We ran r2SCAN+rVV10 on polar Pca2₁ Hf0.5Zr0.5O2 containing Sc on 12.5% of cation sites together with compensating O-site vacancies on 3.12% of O sites (stress-free, one quasi-random Hf14Zr14Sc4O62 cell, single domain, axis 1 the long one and 3 along the polarization as counted from fluorite) (remark: not checked against measurements) and found that its d31 piezoelectric coefficient is 9.9 pm/V, its d32 piezoelectric coefficient is -7.6 pm/V, its d15 piezoelectric coefficient is 3.1 pm/V and its d24 piezoelectric coefficient is 16.0 pm/V.
When O out-diffusion at the Al/Sc-terminated Al3Sc(111) surface (1.1 O atoms/nm², from its most stable site 2.15 to 4.3 Å deep to that up to 2.15 Å deep) is calculated with RPBE + harmonic transition-state theory on rescaled rev-vdW-DF2 geometries and vibrations (remark: not checked against measurements), the log₁₀(k/s⁻¹) at 200 °C is 11.2, the log₁₀(k/s⁻¹) at 300 °C is 11.5 and the log₁₀(k/s⁻¹) at 400 °C is 11.7.
When the elementary step CH3CCH3* → CH3CCH2* + H* over the silicon-terminated (021) facet of C49-phase TiSi2 (axis convention a < c < b) is calculated with RPBE//rev-vdW-DF2, the energy barrier for the surface reaction from the adsorbed initial state is 0.62 eV.
We ran LDA on Mg/Sn co-substituted wurtzite AlN with cation-site fractions of 12.5% Mg and 12.5% Sn (stress-free, one quasi-random Al36Mg6Sn6N48 cell, uniform polarization reversal through the layered hexagonal structure) (remark: the same calculation in r2SCAN+rVV10 missed its lab check; real films switch at far lower fields) and found that its intrinsic coercive field from the maximum slope of the switching path, forward is 23.4 MV/cm and its Ec,int from the path's maximum slope, backward direction is 22.8 MV/cm.
When the gas-phase dissociation Y(vinyl)Cl2 → YCl2 + C2H3 is calculated with r2SCAN-D4//ωB97X-D3(BJ) (remark: not checked against measurements), the energy required to break the bond at T = 0 K is 3.34 eV.
When interstitial Ru in amorphous La2Si2O7 (charge +3, Fermi level at mid-gap, mean over cells' lowest sites) is calculated with r²SCAN (remark: not checked against measurements; a learned potential made the glass; the glass settled further in some cells), the E_sol (ref. bulk Ru) is 3.55 eV and the solution energy referenced to the isolated Ru atom is -2.73 eV.
We ran B3LYP-D4/C-PCM on the intermediate in the aqueous oxidation of the Si-H bond of Si(OH)F2-H by H2O2 (3 further explicit waters, etchant at 1 mol/L, multistep oxidation; at this point: adduct) and found that its Si–H(leaving group) distance is 1.479 Å.
We ran ωB97M-V/SMD//B3LYP-D4 on the B(OH)2-OSi(OH)3 + H3O⁺ acid hydrolysis reaction in water (B-O cleavage, borosilicate glass cluster model) (3 further explicit waters, etchant at 1 mol/L, associative path) (remark: this method missed its lab check; probably too high, as the hydronium must stay beside the bond) and found that its electronic energy of the reactant complex relative to the isolated reactants is -42.1 kJ mol⁻¹, its electronic energy of the first transition state (B-O bond formation) relative to the separated reactants is -18.1 kJ mol⁻¹, its electronic energy of intermediate 1 (adduct) referenced to the infinitely separated reactants is -25.2 kJ mol⁻¹, its Eel(TS2, H transfer) − Eel(separated reactants) is -6.0 kJ mol⁻¹, its electronic energy of the second intermediate (adduct) relative to the isolated reactants is -6.7 kJ mol⁻¹ and its E_elec of the B–O cleavage/H-transfer transition state TS3 relative to the sum of the isolated reactant energies is 4.6 kJ mol⁻¹.
When non-polar orthorhombic (Pbcn) Hf0.5Zr0.5O2 with Mg on 3.12% of the cation sites and compensating vacancies on 1.56% of the O sites (stress-free, one quasi-random Zr16Hf15MgO63 cell) is calculated with r2SCAN+rVV10 (remark: not checked against measurements), the relative energy with respect to the ferroelectric Pca2_1 phase is 100.7 meV per formula unit.
When the reaction AcOH → C2H3O2* + H* (by C-H scission; AcOH = acetic acid) on bare W(110) slab (1.13 nm² cell) is calculated with RPBE//r2SCAN+rVV10 (remark: r2SCAN+rVV10 missed its lab check on barriers), the transition-state energy relative to the separated reactants is 0.36 eV.
We ran HSE06-D3(BJ)//r2SCAN+rVV10 with a ωB97M-V cluster correction on the reaction CH2CH(CH3)2* → H* + CH2C(CH3)2(g) (β-hydride elimination; the group's β H atom goes to the Si atom that bore the alkyl) at the two atoms of one dimer (Si-CH2CH(CH3)2 and Si-H) on otherwise passivated Si(001)-(2×1):H surface (2.36 nm² cell) (remark: not checked against measurements) and found that its reaction energy ΔE with the products at infinite separation is 1.51 eV, its reaction energy (to the adsorbed products, before desorption) is 1.28 eV and its volatile by-product desorption energy is 0.23 eV.
We ran RPBE ΔSCF on r2SCAN+rVV10 geometries on an Al atom (bonded to 3 Cl, and to O of the surface) of intact adsorbed AlCl3 on Mo(110), with half a layer of O in threefold hollows (2×1) (coverage 0.89 per nm²) (remark: not checked against measurements; at best metastable, as a reacted form is lower) and found that its XPS chemical shift of Al 2p3/2 vs. Al bonded to 3 Cl in AlCl3(g) (adsorbate-free surface work function added) is -2.51 eV.
We ran PBE0-D3(BJ)//ωB97X-D3(BJ) on the gas-phase reaction Ru(chd)(CO)2 + SiH(OSiH3)3 → RuH(Si(OSiH3)3)(chd)(CO)2 (second reactant: a molecular model of a hydride; surface modeled: silica; chd: 1,3-cyclohexadiene) (remark: not checked against measurements; the bond is only partly broken in the product) and found that its H(products) − H(reactants) at 298 K is -125.9 kJ mol⁻¹.
We ran r²SCAN on TaN(001)/a-HfO2/TaN(001) stack with an interstitial O (2.1 Å from the electrode's outer plane at interface 1, 8.0×10¹³ per cm²) (remark: one site in one model) and found that its Bader charge transfer from defect to electrode, in electrons gained by the electrode is -0.62, its d_min of the O atom (bond to Hf) is 2.06 Å and its net Bader charge of the O atom is -1.35 e.
When a Mo atom (in F6Mo; bonded to 6 F, and to O of the surface) of reacted MoF6 (turned into F6MoO (with O from the slab, on In and Zn)) on amorphous InGaZnO4 surface at a coverage of 6.9 OH per nm² (coverage 0.86 per nm²) is calculated with r2SCAN ΔSCF on r2SCAN+rVV10 geometries (remark: its lab check passed, but had no case like this; one small patch, and a learned potential made the glass; the surface is metastable, as it has a lower form; its calibration, in a metal, may not carry over; other products may be lower; less sure, as electrons probably drifted into a level that the hole pulls down; functionals disagree widely; less sure for a transition metal in a compound), the Mo 3d5/2 XPS binding energy referred to the vacuum level of the surface before adsorption and calibrated to a single measured peak is 238.89 eV.
When CHCC adsorbed on the Rh (211) facet is calculated with rev-vdW-DF2, the q_ads (Bader) is -0.55 e, the adsorbate-induced work function change, one adsorbate per 1.07 nm² is -0.23 eV and the wavenumber of the stiffest harmonic adsorbate mode is 3115 cm^-1.
We ran DD-RSH-CAM on B incorporated on the Al sublattice in Al7GaN8 (Cm) (an ordered alloy, on the 4b site with 4 N neighbours at a mean 1.89 Å) and found that its upper limit of the stable charge-state range is 2 e and its lowest thermodynamically stable charge state is 0.00 e.
When the reaction Si-N + H2O → Si-OH + H-N of one molecule with one Si-N bond in a-Si2N2O (mean over 3 typical bonds) is calculated with rev-vdW-DF2 on r2SCAN+rVV10 geometries (remark: the same calculation in r2SCAN+rVV10 missed its lab check on reaction energies; a learned potential made the glass; at some sites the attacked bond doesn't fully break), the ΔrE relative to the infinitely separated molecule and glass, negative if exoergic is 0.98 eV.
We ran r²SCAN on interstitial O next to interstitial O in monoclinic HfO2 (P21/c) (in its lowest form at each charge) (remark: not checked against measurements) and found that its V_rel (q = +1, EF = VBM) is 9.3 Å³ and its trace of the relaxation volume tensor for q = +1, EF at the CBM is 10.1 Å³.
When Si substituting for Ti at the coincidence interface of C54 TiSi2(001) with Ru(0001) (one antisite atom per 0.79 nm², matched at 1:3 surface cells, rotated by 29.9°, Ru strained by 2% and 1.4%, with a the shortest axis and c the longest) is calculated with PBEsol (remark: the same calculation in r2SCAN missed its lab check; an idealized interface, with no sites tried inside the Ru; the conductor would break within itself first), the ΔW_sep per antisite (Rice–Wang, antisite on the Ru fracture surface, negative if embrittling) is -1.41 eV.
When TiAs (P63/mmc) (r2SCAN structure) is calculated with r2SCAN+SOC + Boltzmann transport with a constant mean free path (remark: not checked against measurements), the transverse orbital magnetoresistance ratio averaged over three axes for field times mean free path of 100 T nm is 2.8 %, the transverse orbital magnetoresistance ratio averaged over three axes for field times mean free path of 1000 T nm is 67 %, the orbital Δρ/ρ (B ∥ I, three-axis average, Bℓ = 100 T nm) is 1.3 % and the orbital Δρ/ρ (B ∥ I, three-axis average, Bℓ = 1000 T nm) is 18 %.
We ran r2SCAN+rVV10 on tetragonal (P42/nmc) ZrO2 with Ga on 6.25% of the cation sites and Nb on 6.25% of the cation sites (stress-free, one quasi-random Zr28Ga2Nb2O64 cell) (remark: this method missed its lab check; the cell is held, and may deform if free) and found that its average low-frequency dielectric constant at constant strain is 56.5, its smallest principal component of the clamped static dielectric tensor is 17.9, its intermediate principal value of the clamped static dielectric tensor is 70.8 and its largest eigenvalue of the static dielectric tensor at fixed strain is 80.8.
We ran ωB97X-D3(BJ) on gas-phase abstraction from AlH(CH3)2 by atomic hydrogen to form Al(CH3)2 and H2 and found that its molar activation entropy from infinitely separated reactants along the doublet reaction path at 1 bar and 298 K is -111.4 J/(mol K) and its zero-point energy correction to the activation enthalpy from separated reactants (doublet pathway) is 15.3 kJ mol⁻¹.
We ran transition-state theory on rev-vdW-DF2//r2SCAN+rVV10 on the reaction [C2H5O]* + Ru(tmm)(CO)3 → [C2H5O]Ru(tmm)(CO)2* + CO (Ru(tmm)(CO)3 = tricarbonyl(trimethylenemethane)ruthenium) at a full inhibitor layer of ethanol (bound by EtOH + OH* → C2H5O* + H2O; 5.4 per nm²), less one molecule per cell, on a-Al2O3 with a surface OH coverage of 7.2 per nm² (1.11 nm² cell, gas at 10 Pa) (remark: not checked against measurements; a spectator ligand has slipped on or left its metal; from a constrained structure, not a true saddle; one patch of a glass that a learned potential made; the separated products may be too high; the slab has a lower form; the true top may be higher; with estimated vibrations) and found that its log10 of the net rate per site in s⁻¹ at 150 °C, ignoring competing reactions is -22.1, its log10 of the net rate per site in s⁻¹ at 250 °C, ignoring competing reactions is -18.2 and its log10 of the net rate per site in s⁻¹ at 350 °C, ignoring competing reactions is -15.5.